Compound & Symmetry & measured & Method & Result \\
\hline
Sr$_{2}$SiTe$_{2}$Se$_{2}$ & #11 & - & r²SCAN+rVV10 shifted to the HSE06 gap & zero-frequency electronic refractive index 2.52; electronic dielectric constant 6.33; index of refraction at 589 nm 2.73; Δn (long-wavelength limit) 0.159; birefringence (λ = 589 nm) 0.248; direct absorption edge (α = 1 μm⁻¹) 2.65 eV \\
Mg$_{2}$IrH$_{7}$ (magnesium iridium hydride) & #166 & - & r²SCAN shifted to the HSE06 gap & zero-frequency electronic refractive index 1.91; electronic dielectric constant 3.63; index of refraction at 589 nm 1.94; Δn (long-wavelength limit) 0.114; birefringence (λ = 589 nm) 0.124; ν$_{d}$ 33 \\
CH$_{6}$MnN$_{10}$ & #14 & - & r²SCAN+rVV10 shifted to the HSE06 gap & zero-frequency electronic refractive index 1.86; electronic dielectric constant 3.46; index of refraction at 589 nm 1.92; Δn (long-wavelength limit) 0.493; birefringence (λ = 589 nm) 0.539; ν$_{d}$ 19 \\
CsSmMnSe3 & Cmcm & - & r²SCAN+rVV10 shifted to the HSE06 gap & zero-frequency electronic refractive index 2.27; electronic dielectric constant 5.16; index of refraction at 589 nm 2.42; Δn (long-wavelength limit) 0.178; birefringence (λ = 589 nm) 0.257; ν$_{d}$ 10 \\
Ca$_{3}$TeO$_{6}$ & #148 & - & r²SCAN shifted to the HSE06 gap & zero-frequency electronic refractive index 1.77; electronic dielectric constant 3.13; index of refraction at 589 nm 1.79; Δn (long-wavelength limit) 0.012; birefringence (λ = 589 nm) 0.013; ν$_{d}$ 49 \\
ScCuPbSe$_{2}$S & #63 & - & r²SCAN shifted to the HSE06 gap & zero-frequency electronic refractive index 3.17; electronic dielectric constant 10.1; index of refraction at 589 nm 3.68; Δn (long-wavelength limit) 0.090; birefringence (λ = 589 nm) 0.157; direct absorption edge (α = 1 μm⁻¹) 2.29 eV \\
BaMn$_{6}$O$_{12}$ (barium manganese oxide) & #12 & - & r²SCAN+U shifted to the HSE06 gap & zero-frequency electronic refractive index 2.48; electronic dielectric constant 6.16; index of refraction at 589 nm 3.01; Δn (long-wavelength limit) 0.187; birefringence (λ = 589 nm) 0.388; direct absorption edge (α = 1 μm⁻¹) 2.07 eV \\
TlPuSe$_{4}$ (thallium plutonium selenide) & #125 & - & r²SCAN+rVV10 shifted to the HSE06 gap & zero-frequency electronic refractive index 2.89; electronic dielectric constant 8.34; index of refraction at 589 nm 3.04; Δn (long-wavelength limit) 0.516; birefringence (λ = 589 nm) 0.366; direct absorption edge (α = 1 μm⁻¹) 1.74 eV \\
NiH$_{2}$P$_{2}$O$_{6}$·6H$_{2}$O & #14 & - & r²SCAN+U+rVV10 shifted to the HSE06 gap & zero-frequency electronic refractive index 1.55; electronic dielectric constant 2.40; index of refraction at 589 nm 1.56; Δn (long-wavelength limit) 0.009; birefringence (λ = 589 nm) 0.008; ν$_{d}$ 69 \\
CaHI & #129 & - & r²SCAN+rVV10 shifted to the HSE06 gap & zero-frequency electronic refractive index 2.05; electronic dielectric constant 4.21; index of refraction at 589 nm 2.12; Δn (long-wavelength limit) 0.017; birefringence (λ = 589 nm) 0.010; ν$_{d}$ 22 \\
CsRuHBr6 & P-1 & - & r²SCAN+rVV10 shifted to the HSE06 gap & zero-frequency electronic refractive index 2.29; electronic dielectric constant 5.23; index of refraction at 589 nm 2.86; Δn (long-wavelength limit) 0.395; birefringence (λ = 589 nm) 1.323; direct absorption edge (α = 1 μm⁻¹) 1.76 eV \\
6H-CdI$_{2}$ & #164 & CdI2 (phase not stated): refractive index 2.7 (at 600 nm), electronic permittivity 4.6 (in the basal plane, infrared reflectivity), size of the birefringence 0.2 (single crystal, at 650 nm, approximate, uniaxial negative) & r²SCAN shifted to the HSE06 gap + spin-orbit coupling & zero-frequency electronic refractive index 2.23; electronic dielectric constant 4.98; index of refraction at 589 nm 2.34; Δn (long-wavelength limit) 0.034; birefringence (λ = 589 nm) 0.038; ν$_{d}$ 15 \\